Simulation summary

optB88-vdW on rev-vdW-DF2 geometries gives an ordered monolayer of the phosphonic acid C11H23O3P (R-PO(OH)2 → RPO3H* + ½ H2, R = undec-10-enyl) on adsorbate-free NiAl(110) (3.46 molecules per square nanometre, with 2 in the computational cell) (remark: not checked against measurements; noisy by about 0.05 eV) a Φ_bare of 4.90 eV.
r²SCAN+rVV10 on rev-vdW-DF2 geometries predicts that an ordered monolayer of the carboxylic acid C7H6O2 (R-COOH → RCOO* + ½ H2, R = phenyl) on pristine (0001) facet of Ti (4.49 molecules per square nanometre, with 2 in the computational cell) (remark: not checked against measurements; r2SCAN+rVV10's magnetism here may be an artefact) has a Φ_bare of 4.63 eV.
r²SCAN+rVV10 on rev-vdW-DF2 geometries predicts that an ordered monolayer of the phosphonic acid C6H7O3P (R-PO(OH)2 → RPO3* + H2, R = phenyl) on bare Ir(111) (4.49 molecules per nm², 2 per cell) (remark: not checked against measurements) has a Φ_bare of 5.64 eV.
optB88-vdW on rev-vdW-DF2 geometries gives an ordered monolayer of the alkyne C12H5F17 (R-C≡CH → RCC* + ½ H2, R = 1H,1H,2H,2H-perfluorodecyl) on pristine (100) facet of Cu (3.16 molecules per square nanometre, with 1 in the computational cell) (remark: not checked against measurements; noisy by about 0.05 eV) a Φ_bare of 4.85 eV.
optB88-vdW on rev-vdW-DF2 geometries gives an ordered monolayer of the thiol C8H18S (R-SH → RS* + ½ H2, R = octyl) on bare (0001) surface of θ-TaN ending in an Ta layer (3.84 molecules per square nanometre, with 2 in the computational cell) (remark: not checked against measurements; noisy by about 0.05 eV) a Φ_bare of 5.26 eV.
optB88-vdW on rev-vdW-DF2 geometries predicts that an ordered monolayer of the alkyne C6H10 (R-C≡CH → RCC* + ½ H2, R = butyl) on bare Pt(111) (5 molecules per nm², 1 per cell) (remark: not checked against measurements; noisy by about 0.05 eV) has a Φ_bare of 5.99 eV.
rev-vdW-DF2 gives an ordered monolayer of the amine C8H19N (R-NH2 → RNH2*, R = octyl) on adsorbate-free RuO2(110) (5.1 molecules per square nanometre, with 2 in the computational cell) (remark: not checked against measurements; r2SCAN+rVV10's magnetism here may be an artefact) a Φ_bare of 5.70 eV.
optB88-vdW on rev-vdW-DF2 geometries predicts that an ordered monolayer of the phosphonic acid C12H27O3P (R-PO(OH)2 → RPO3* + H2, R = dodecyl) on pristine (111) facet of Rh (4.02 molecules per square nanometre, with 1 in the computational cell) (remark: not checked against measurements; noisy by about 0.05 eV) has a Φ_bare of 5.46 eV.
optB88-vdW on rev-vdW-DF2 geometries gives an ordered monolayer of the carboxylic acid C5H10O2 (R-COOH → RCOO* + ½ H2, R = butyl) on pristine (111) facet of Ni (3.85 molecules per square nanometre, with 1 in the computational cell) (remark: not checked against measurements; noisy by about 0.05 eV) a Φ_bare of 5.39 eV.
optB88-vdW on rev-vdW-DF2 geometries gives an ordered monolayer of the alkyne C12H5F17 (R-C≡CH → RCC* + ½ H2, R = 1H,1H,2H,2H-perfluorodecyl) on pristine (0001) facet of Co (3.17 molecules per square nanometre, with 1 in the computational cell) (remark: not checked against measurements; noisy by about 0.05 eV) a Φ_bare of 5.24 eV.
optB88-vdW on rev-vdW-DF2 geometries predicts that an ordered monolayer of the phosphonic acid C12H27O3P (R-PO(OH)2 → RPO3H* + ½ H2, R = dodecyl) on adsorbate-free TiC(100) (3.06 molecules per square nanometre, with 2 in the computational cell) (remark: not checked against measurements; noisy by about 0.05 eV) has a Φ_bare of 4.70 eV.
optB88-vdW on rev-vdW-DF2 geometries predicts that an ordered monolayer of the amine C8H19N (R-NH2 → RNH2*, R = octyl) on pristine (111) facet of Al (3.63 molecules per square nanometre, with 1 in the computational cell) (remark: not checked against measurements; noisy by about 0.05 eV) has a Φ_bare of 4.22 eV.
BEEF-vdW on rev-vdW-DF2 geometries gives an ordered monolayer of the amine C6H7N (R-NH2 → RNH2*, R = phenyl) on bare CoSi2(111), ending in a Si-Co-Si trilayer (4.1 molecules per square nanometre, with 2 in the computational cell) (remark: not checked against measurements) a Φ_bare of 5.37 eV.
optB88-vdW on rev-vdW-DF2 geometries predicts that an ordered monolayer of the alcohol C12H26O (R-OH → RO* + ½ H2, R = dodecyl) on pristine (111) facet of Au (3.92 molecules per square nanometre, with 2 in the computational cell) (remark: not checked against measurements; noisy by about 0.05 eV; without the herringbone reconstruction) has a Φ_bare of 5.51 eV.
BEEF-vdW on rev-vdW-DF2 geometries gives an ordered monolayer of the carboxylic acid C7H6O2 (R-COOH → RCOO* + ½ H2, R = phenyl) on unpassivated (001) face of β-Mo2N (3.69 molecules per square nanometre, with 2 in the computational cell) (remark: not checked against measurements; r2SCAN+rVV10's magnetism here may be an artefact) a Φ_bare of 4.06 eV.
optB88-vdW on rev-vdW-DF2 geometries predicts that an ordered monolayer of the thiol C4H10S (R-SH → RS* + ½ H2, R = butyl) on pristine (10-10) facet of Ru (3.49 molecules per square nanometre, with 2 in the computational cell) (remark: not checked against measurements; noisy by about 0.05 eV) has a Φ_bare of 5.04 eV.
optB88-vdW on rev-vdW-DF2 geometries predicts that an ordered monolayer of the carboxylic acid C12H24O3 (R-COOH → RCOO* + ½ H2, R = 11-hydroxyundecyl) on bare Ta(110) (4.35 molecules per nm², 1 per cell) (remark: not checked against measurements; noisy by about 0.05 eV) has a Φ_bare of 4.99 eV.
optB88-vdW on rev-vdW-DF2 geometries gives an ordered monolayer of the thiol C11H25NS (R-SH → RS* + ½ H2, R = 11-aminoundecyl) on adsorbate-free TiN(100) (4.48 molecules per square nanometre, with 2 in the computational cell) (remark: not checked against measurements; noisy by about 0.05 eV) a Φ_bare of 3.19 eV.